Calculations on CsCl-type CaTl [Pm-3m] (r2SCAN structure) with HSE06 + Boltzmann transport with a constant relaxation time (remark: the same calculation in r2SCAN missed its lab check on Hall coefficients for a constant mean free path) yield an ordinary Hall effect (OHE) coefficient at 295 K (weak field, negative for electrons) of 0.306 ×10⁻¹⁰ m³/C.
Calculations on Se at the Σ5 (210)[001] symmetric tilt grain boundary in fcc Cu (one solute atom per 0.86 nm²) with DFT-r2SCAN (remark: this method missed its lab check) yield an impurity segregation energy from substitutional solution in bulk copper, energetically most favourable site (negative if bound) of -0.95 eV.
With rev-vdW-DF2, we obtain for the band of the O-H stretch of OH bonded to Si (one mode per cell) at the reacting site before the step O-H* + HfCl4 → O-HfCl3* + HCl on dehydrated amorphous SiO₂ with strained, exposed Si and a free OH density of 1.4 nm⁻² (in-plane cell area of 1.5 nm²) (remark: such values missed their lab check in r2SCAN+rVV10; one small patch, and a learned potential made the glass) a harmonic wavenumber of 3715 cm-1.
With PBE0-D3(BJ)/SMD//B3LYP-D4, we obtain for the reaction of H₂O with GeHF₂(SiH₃) in water to give GeHF₂(OH) and SiH₄ (non-ionized species at 1 mol·L⁻¹ in pure water, solvent not modeled explicitly) (remark: checked against only a few measurements) a change in Gibbs energy on reaction at 25 °C of -20.8 kJ mol⁻¹.
Calculations on randomly placed C vacancies in TaC [Fm-3m] (12.0 per 100 lattice sites, or 24% of the C sites) with r²SCAN on PBEsol geometries yield an approximate Ta share of the projected DOS at the Fermi level of 91 % and an approximate C share of the projected DOS at the Fermi level of 9 %.
With DFT-PBEsol, we obtain for the Σ3 (110) twist grain boundary in bcc Fe (remark: not checked against measurements) a separation work of 5.30 J/m^2.
With r²SCAN-D4//ωB97X-D3(BJ), we obtain for the gas-phase ion-pair formation e⁻ + HiPr-fmd → CH3CHNHCHNCH(CH3)2⁺ + CH3⁻ + e⁻ (parent molecule: N,N'-diisopropylformamidine) (remark: not checked against measurements) a thermochemical threshold at 0 K of 9.07 eV.
Calculations on a freestanding (0001) thin film (t = 1.39 nm) of cobalt [P6₃/mmc] (7-layer slab at 300 K, current in the [11-20] direction, from site projections within atomic spheres) with DFT-PBEsol yield a G_layer/G_total (ballistic, layer 1 from the top) of 15.9 %, a G_layer/G_total (ballistic, layer 2 from the top) of 11.8 %, a G_layer/G_total (ballistic, layer 3 from the top) of 15.8 % and a G_layer/G_total (ballistic, layer 4 from the top) of 13.1 %.
Calculations on oxygen vacancy in amorphous indium–zinc oxide (In:Zn atomic ratio 1:5) (150-atom supercell, sample 2) with HISS + transition-state theory with r²SCAN prefactors (remark: a learned potential made the glass; not checked against measurements; a lower path may be missing) yield an activation energy Ea for diffusion of the defect with charge +2 between 100 and 400 °C of 1.91 eV and a log D0 (base 10, D0 in cm²/s) from the Arrhenius relation D = D0 exp(-Ea/kT), q = +2, 100 to 400 °C of -0.5.
With DFT-r2SCAN, we obtain for P42/nmc tetragonal Hf₀.₅Zr₀.₅O₂, Y on 6.25% of cation sites, compensating O vacancies on 1.56% of O sites (εxx = εyy = -3% referred to the polar phase's (001) plane, this phase's own lowest-energy orientation, one SQS realization, Hf₁₅Zr₁₅Y₂O₆₃) (remark: the same calculation in r2SCAN+rVV10 missed its lab check) an orientationally averaged static dielectric constant, clamped cell of 44.4, an out-of-plane static dielectric constant at fixed strain, with the fourfold axis along the film normal of 19.4, a lowest principal clamped static permittivity ε^S of 19.4, an intermediate principal component of the static permittivity tensor (clamped) of 48.9 and a largest principal static dielectric constant at fixed strain of 64.8.
With DFT-r2SCAN, we obtain for Mo-decorated (21-31) twin boundary in hcp Ru (areal solute density 1/0.93 nm⁻²) (remark: only its sign was checked against measurements; the host has moments that may be an artifact) a Rice-Wang change in work of separation per solute atom, solute at its most stable site on either fracture surface (negative if embrittling) of 0.00 eV and a Δ(2γ_int), solute at its most stable site on either fracture surface of 0.00 J/m^2.
Calculations on wurtzite Al₀.₆₇Sc₀.₃₃N doped with 16.7% Y on the cation sites (fully relaxed, single Al₂₄Sc₁₆Y₈N₄₈ SQS, single domain) with DFT-PBEsol (remark: not checked against measurements) yield an elastic stiffness constant C11 of 246 GPa, an elastic stiffness constant C12 of 149 GPa, an elastic stiffness constant C13 of 128 GPa, an elastic stiffness constant C33 of 147 GPa and an elastic stiffness constant C44 of 93 GPa.